isolated slab with 5 metal-atom layers built from bulk ferroelectric Pca21 HfO2 in the (111) orientation, polar axis c, with 4 HF taken up on each face per 45 Å² cell by r2SCAN+rVV10 (remark: not checked against measurements) => mean d(M–O_3c) at the P⁺ surface 2.10 angstrom, ⟨q_Bader⟩ of O_3c at the positive polar surface -1.30 e, mean d(M–O_4c) at the P⁺ surface 2.19 angstrom, ⟨q_Bader⟩ of O_4c at the positive polar surface -1.34 e, mean bond distance to the cations for 2-coordinate OH on the positively polarised face 2.16 angstrom, Bader charge averaged over OH species bonded to 2 cations at the surface with positive bound charge -0.66 e
isolated slab with 6 metal-atom layers built from bulk ferroelectric Pca21 Hf0.5Zr0.5O2 in the (100) orientation, polar axis c, Hf and Zr in alternate planes, with 3 H2O taken up on each face per 26 Å² cell by r2SCAN+rVV10 (remark: not checked against measurements) => average bond length d_avg of O coordinated to 3 metal atoms at the surface with negative polarization charge 2.13 angstrom, avg. O Bader charge (bound to 3 cations, negative polar face) -1.33 e, mean bond distance of OH with 1 neighboring cation at the surface with negative polarization charge 2.12 angstrom, mean atoms-in-molecules (AIM) charge of OH linked to 1 cation on the negatively poled face -0.68 e, average bond length of OH coordinated to 2 cations on the negatively polarized surface 2.15 angstrom, average QTAIM charge of OH with 2 cation neighbors at the surface with negative polarization charge -0.67 e
free-standing ZrO2 slab (parent phase: cubic Fm-3m, orientation: (111), cation layers: 5), in-plane lattice relaxed, with areas as cut, bare, held to its symmetry by r2SCAN+rVV10 (remark: not checked against measurements; keeps its phase only while its symmetry is held) => avg. bond length of surface O (CN = 3) 2.19 angstrom, mean net Bader charge of surface O coordinated to 3 metal atoms -1.34 e, avg. bond length of surface O (CN = 4) 2.18 angstrom, mean net Bader charge of surface O coordinated to 4 metal atoms -1.35 e